Calculated properties

CaAsSe3 [P21/c] by r2SCAN+rVV10 -> absolute value of the nuclear quadrupole coupling constant of arsenic 4.88 MHz, position of the highest-frequency peak in the arsenic NQR spectrum 2.81 MHz